DFT results

Crystal; Symmetry; System; Method; Remark; Result
bare AlN(10-10); -; "F atom (bonded to Al of the surface; F-surface Al 1.69 Å; one of 2 alike) of reacted SF6 (split into F3S (on N) and 3 × F (on Al)), coverage 1.08 per nm²"; r2SCAN ΔSCF on r2SCAN+rVV10 geometries; "its lab check passed, but had no case like this; other products may be lower"; binding energy E_b of the fluorine 1s level with respect to the vacuum level of the surface without adsorbates (calibrated to one measured line) 689.78 eV
gas-phase reaction Fe(guan)2 → Fe(guan) + guan; -; guan: N,N'-diisopropyl-2-dimethylamidoguanidinato; a collision-limit estimate on ωB97M(2)//PBE0-D3(BJ); "not checked against measurements; a ground state's spin is unsure"; "log10 of the upper-bound first-order rate constant (s⁻¹) in the high-pressure limit at 200 °C -24.9; log10 of the upper-bound first-order rate constant (s⁻¹) in the high-pressure limit at 300 °C -16.8; log10 of the upper-bound first-order rate constant (s⁻¹) in the high-pressure limit at 400 °C -11.1"
amorphous 1:3:2 indium-gallium-zinc oxide; -; O atom (bonded to 2 In and 1 Ga at 1.84 to 2.19 Å), pristine, quenched model 1; r2SCAN; "such values missed their lab check; a learned potential made the glass"; "¹⁷O QCC (C_Q) 3.74 MHz; quadrupole asymmetry parameter η 0.54"
H interstitial in amorphous In-W-O (In:W = 14:1); -; sample #1 (156 atoms), Fermi level at the CBM, relative to ½H2; HSE06 (relaxed in HSE06); "a learned potential made the glass; the activation energy is too high, to judge by measurements"; formation energy of the most stable site plus percolation barrier for migration, charge +1 -0.04 eV
abstraction reaction TiBr4 + CH3 → TiBr3 + CH3Br in the gas phase; -; -; PW6B95-D3(BJ)//ωB97X-D3(BJ); the same calculation in ωB97M-V missed its lab check on activation energies; enthalpy barrier at 298 K with respect to the free reactants on the doublet potential energy surface 17.3 kJ/mol
bare W(110) versus amorphous SiO2 with 4.1 OH per nm²; -; initial uptake of (cyclopentadienyl)tris(dimethylamido)hafnium with no inhibitor, precursor at 10 Pa; transition-state theory on r2SCAN+rVV10 (no better than guessing on published processes); "this method missed its lab check on sticking probabilities; first steps on ideal surfaces, not a film's selectivity; one patch of a glass that a learned potential made; the slab has a lower form; this approach missed its lab check on selectivity; uptake on W(110) may be too high"; "log10[uptake rate on W(110) / uptake rate on SiO2] at 150 °C 0.0; log10[uptake rate on W(110) / uptake rate on SiO2] at 250 °C 0.0; log10[uptake rate on W(110) / uptake rate on SiO2] at 350 °C 0.0"
quartz (silica); No. 154; H–H complex (H(i)–H(i)), overall spin moment 1 μB when the defect charge is -1, 0 μB when it is -2; DD-r2SCAN; "one charge is never the lowest (negative U); the pair isn't bound at some charges; one vibration describes it poorly; such barriers missed their lab check, and real ones can be far lower"; "classical thermal barrier for electron capture from the 1D configuration-coordinate model, starting charge state -1 0.01 eV; electron capture barrier from Marcus theory (initial charge state -1) 0.00 eV; hole capture barrier from Marcus theory (initial charge state -2) 2.24 eV"
Ir(111) surface with a 1/4 ML (2×2) oxygen overlayer in fcc hollow sites; -; "Cl atom (bonded to Zr, and to Ir of the surface; one of 2 alike) of intact adsorbed ZrCl4, surface concentration Γ = 0.98 nm⁻²"; RPBE ΔSCF on r2SCAN+rVV10 geometries; its lab check passed, but had no case like this; Cl 2p3/2 core-level binding energy (CLBE, Fermi-level reference, aligned to one measured peak) 198.29 eV
the reaction HCOOH* → CHOH* + O* on Rh(111) precovered with 6.0 Cl per nm²; -; 1.01 nm² cell; RPBE//rev-vdW-DF2; -; "reverse reaction barrier with respect to separately adsorbed products 0.82 eV; apparent activation barrier, referenced to the gas-phase reactant 1.90 eV; change in apparent activation energy relative to the clean surface, both measured from the gas phase 0.69 eV"
diamond cubic Si; Fd-3m; interstitial W, net spin 1 μB at charge +1 and 0 μB at charge 0; HISS + one-dimensional multiphonon theory with HSE06 coupling; "from an extrapolated curve; other routes probably dominate; such values missed their lab check badly, and real capture can be far faster"; σ_p (direct multiphonon, 300 K, q = 0) 6.2e-21 cm²
Ge(110), with one H on each top Ge atom; -; etch step (*Ge)(*GeH)2GeH + MeOH(g) → (*Ge)(*GeH)2Ge(OCH3) + H2(g) (MeOH replacing H), 1.36 nm² cell; r2SCAN+rVV10; -; "change in the slab's outward dipole per simulation cell on going from the unreacted surface to the saddle point 0.20 e Å; Hirshfeld atomic charge q(Ge) of the reacting atom at the TS 0.16 e; Hirshfeld atomic charge q(O) of the reacting atom at the TS -0.16 e; change in supercell dipole along the outward surface normal, from the pre-reaction surface to the post-reaction surface free of gaseous products 0.09 e Å"
MoO2(CH3)Cl/Mo(110); -; -; optB88-vdW//rev-vdW-DF2; the same calculation in rev-vdW-DF2 missed its lab check; formation energy relative to Mo(s), CH4(g), HCl(g), H2O(g) and H2(g) -3.78 eV
amorphous TiO2; -; one Ne atom, at one cell's bottleneck, in a ring of 5 Ti and 5 O atoms, centred 1.79 Å from the nearest atom of the undisturbed glass, closest contact Ne to O 2.18 Å; PBE0-D3(BJ) on r2SCAN+rVV10 geometries; "not checked against measurements; a learned potential made the glass"; "gas permeation barrier, taken as the maximum insertion energy along the easiest path through the glass with respect to the free gas 2.09 eV; bottleneck energy of the easiest diffusion path through the glass, relative to the most stable site 1.73 eV"
C dangling bond (backed by three Si, a C adatom over a second-layer C) with added H near the interface of SiO2 on the polar faces of 4H-SiC (model 2); -; depth 0.4 Å in a-SiO2 from interface 1, on Si-face 4H-SiC (0001); HISS; "one site in one model; a lower structure may be missing; the defect moves or rebonds away from this site; the same calculation in HSE06 missed its lab check"; "H binding energy at fixed charge state q = +1 (free-atom reference, positive = bound) 2.17 eV; energy released on capture of an isolated hydrogen atom from vacuum (E_F − E_V = 0 in 4H-SiC) 3.97 eV"
P42/nmc tetragonal HfO2, Mn on 3.12% of cation sites, compensating O vacancies on 1.56% of O sites; -; σ = 0, single SQS configuration, Hf31MnO63; r2SCAN+rVV10; the cell is held, and may deform if free; "mean BEC of Mn 2.50 e; mean BEC of Hf 5.23 e; mean BEC of O -2.61 e"
Si₂O≡Si• centre near the interface of SiO2 on Si0.75Ge0.25(001) pseudomorphically strained to Si; -; 0.7 Å into the Si0.75Ge0.25 from interface 2, total charge 0, reaction: Si-H → bare Si + H in a nearby bond; r2SCAN; "one path at one site in one model; only H's modes are counted; the same calculation in HSE06 missed its lab check"; "zero-point energy contribution to the forward reaction barrier for hydrogen (¹H) -0.071 eV; ΔZPE of the forward barrier for D -0.050 eV; zero-point shift of the backward barrier, protium -0.045 eV; ZPVE correction to the reverse reaction barrier with D -0.032 eV; ΔE_ZPE (reaction, H) -0.026 eV; ZPE correction to the reaction energy (D) -0.018 eV"
interstitial H near the interfaces of the HfO2/SiO2 stack on Si(110); -; 2.7 Å into the amorphous SiO2 from interface 3, the second interface of SiO2 with HfO2, bonded to 1 O at charge +1, bonded to 1 Hf at charge -1; HSE06; "one site in one model; one charge is only metastable; its depth differs with its charge; this method missed its lab check; includes rebonding"; configuration-coordinate difference ΔQ between the +1 and 0 charge states 8.6 amu^½ Å
cyclo[C(CH2CH3)CH2CH2CH2CH]* + * → cyclo[C(CH2CH3)CH2CH2CHCH]* + H* over Ni(111); -; -; RPBE//rev-vdW-DF2; the reactant is unbound in this method, so this means little; E_TS − E_IS, with the adsorbed reactant as initial state 0.33 eV
F-for-O substitution in amorphous In-Ga oxide with 1 In to every 1 Ga; -; averaged over sites; HSE06; "a learned potential made the glass; not checked against measurements; some sites trap no further electrons; some of its traps are shallow in r2SCAN, and may ionise in a larger cell"; (+/-) CTL below the CBM -0.77 eV
isolated neutral B–Re diatomic system; -; lowest-energy electronic solution found, vs. two non-interacting atoms; scalar-relativistic CCSD(T); "not checked against measurements; lacks spin-orbit coupling, which matters here"; "interaction energy at a separation of 1.3 Å 6.148 eV; interaction energy at a separation of 1.4 Å 2.086 eV; interaction energy at a separation of 1.5 Å -0.349 eV; interaction energy at a separation of 1.6 Å -1.704 eV"
formation of [Fe(NH3)3(H2O)3]²⁺ from [Fe(NH3)2(H2O)4]²⁺ and NH3 in aqueous solution with release of H2O; -; -; r2SCAN-D4/SMD//B3LYP-D4 with no outer waters; "the same calculation in ωB97M-V/SMD missed its lab check; the method's mean absolute error on like measurements is 8.8 log units"; log10 K_assoc at T = 25 °C 3.8
amorphous 1:4:1 indium-gallium-zinc oxide; -; "In atom (neighbours O at 2.07, 2.09, 2.12, 2.19 and 2.20 Å; nearest metal Ga at 3.00 Å; 4.5 Å from the defect) at an O vacancy (charge +1; the missing O was bonded to 3 Ga; nearest metals Ga at 1.7 Å, Ga at 2.1 Å, Ga at 2.4 Å, Ga at 3.4 Å and In at 3.6 Å)"; LAK on r2SCAN geometries; "not checked against measurements; a learned potential made the glass; the isotropic part lacks core polarization; this form is never the stable one in HSE06"; "¹¹⁵In isotropic hyperfine coupling constant 38.2 MHz; ¹¹⁵In A-tensor principal value (smallest by absolute value) 36.4 MHz; A_mid(¹¹⁵In) (hyperfine principal value of intermediate magnitude) 36.9 MHz; ¹¹⁵In hyperfine coupling tensor principal component (largest in magnitude) 41.2 MHz"
non-crystalline Ga-Zn oxide of metal composition Ga:Zn = 5:1; -; "O atom (bonded to 3 Ga; 2.81 Å from the defect) at interstitial H (charge -1; as H on metal; nearest metals Ga at 1.7 Å, Ga at 2.0 Å, Ga at 2.5 Å, Zn at 2.9 Å and Ga at 3.1 Å)"; HSE06 on r2SCAN geometries; "such values missed their lab check; a learned potential made the glass; usually not the lowest form at this charge"; ¹⁷O QCC (C_Q) 5.08 MHz
amorphous 1:1:2 indium-gallium-zinc oxide; -; "O atom (bonded to 1 Ga and 3 Zn; 2.60 Å from the defect) at interstitial H (charge -1; as H on metal; nearest metals Ga at 1.6 Å, Zn at 1.9 Å, Zn at 2.3 Å, In at 3.0 Å and Zn at 3.2 Å)"; r2SCAN; "not checked against measurements; a learned potential made the glass; usually not the lowest form at this charge; includes a lasting rearrangement of the glass; without the cell's charged background, about 0.2 eV higher per unit of positive charge; with the core hole its sign may differ"; "initial-state O 1s core-level binding energy shift relative to the O average in the defect-free film 0.71 eV; initial-state ΔBE(O 1s) vs. the same atom without the defect -0.08 eV"
gas-phase electron-impact dissociative ionization e + B(O)H → BO⁺ + H + 2e; -; -; ωB97M-V//ωB97X-D3(BJ); not checked against measurements; 0 K thermochemical limit for the reaction 17.82 eV
hydroxylated m-ZrO2(-111) with 4.5 bridging OH/nm²; -; "reaction [C2H5O]* + Ru(EtCp)2 → EtCp* + [C2H5O]Ru(EtCp) (Ru(EtCp)2 = bis(ethylcyclopentadienyl)ruthenium) at a full inhibitor layer of ethanol (bound by EtOH + OH* → C2H5O* + H2O; 4.5 per nm²), less one molecule per cell,, surface cell area 1.33 nm²"; optB88-vdW//r2SCAN+rVV10; "not checked against measurements; a higher saddle may lie on the way; from a constrained structure, not a true saddle; the constraint may raise the top"; "transition-state energy relative to the separated reactants 2.74 eV; transition-state energy relative to the adsorbed state 3.80 eV"
interstitial H in amorphous In-Ga oxide (In:Ga = 2:1); -; 180-atom sample no. 4; DD-PBE0; "a learned potential made the glass; the activation energy is too high, to judge by measurements"; effective long-range hopping barrier with the deepest site as energy zero, charge +1 1.28 eV
reaction [ScCl3]2(g) → 2 ScCl3(s); -; -; r2SCAN+rVV10//rev-vdW-DF2; this method missed its lab check, putting depositions too far uphill; "reaction energy without zero-point or thermal corrections -3.13 eV; free energy of reaction, ΔG_r, at 200 °C and a partial pressure of 1 bar for each gas -1.87 eV; free energy of reaction, ΔG_r, at 300 °C and a partial pressure of 1 bar for each gas -1.63 eV; free energy of reaction, ΔG_r, at 400 °C and a partial pressure of 1 bar for each gas -1.38 eV"
4H-silicon carbide; No. 186; Au atom occupying a Si lattice site, 4H structure, hexagonal Si lattice site, charge-neutral, spin moment 3 μ_B; PBEsol; from a small supercell, whose images affect the defect strongly; "smallest eigenvalue of the on-site force-constant matrix of Au 13.0 eV/Å²; intermediate principal value of the onsite force-constant tensor Φ_ii of the gold atom 13.1 eV/Å²; largest eigenvalue of the on-site force-constant matrix of Au 13.1 eV/Å²"
Cu2O(100) with 5.6 bridging OH per nm² (a model of copper's native oxide) versus amorphous SiO2 with 4.1 OH per nm²; -; initial uptake of HfCl4 with no inhibitor, precursor at 10 Pa; transition-state theory on rev-vdW-DF2//r2SCAN+rVV10 (no better than guessing on published processes); "this method missed its lab check on sticking probabilities; first steps on ideal surfaces, not a film's selectivity; one patch of a glass that a learned potential made; the slab has a lower form; this approach missed its lab check on selectivity"; "decades of uptake selectivity, oxidised Cu over SiO2, at 150 °C 0.0; decades of uptake selectivity, oxidised Cu over SiO2, at 250 °C 0.3; decades of uptake selectivity, oxidised Cu over SiO2, at 350 °C 0.7"
sp²-bonded amorphous phase of BN; -; one Kr atom, bottleneck in one glass cell, ring composition 7 B + 7 N, center-to-nearest-atom distance 0.92 Å in the unperturbed host, shortest contact r(Kr···B) = 1.93 Å; r2SCAN+rVV10; "the glass is a bond-switching model; bonds of the glass change"; "distance covered in the barrier-crossing hop 5.8 Å; Δr_max of the glass atoms (initial to final state of the jump) 0.2 Å; diffusion barrier of that individual hop from its less stable site, with coarser settings 3.30 eV; saddle-point energy of that single hop relative to its lower-energy endpoint (lower-precision settings) 3.72 eV"
amorphous Ga2O3; -; "O atom (of a hydroxyl; neighbours Ga at 1.87 Å (which has 4 O), Ga at 1.89 Å (4 O); H at 0.975 Å; 0.98 Å from the defect) at an O vacancy holding two H (charge +2; as one H on metal and a hydroxyl; the missing O was bonded to 3 Ga; nearest metals Ga at 1.8 Å, Ga at 1.9 Å, Ga at 2.4 Å, Ga at 3.1 Å and Ga at 3.5 Å)"; LAK ΔSCF on r2SCAN geometries; "a learned potential made the glass; without the cell's charged background, about 0.2 eV higher per unit of positive charge"; core-electron binding energy shift ΔCEBE of O 1s from the O mean in the defect-free film 1.18 eV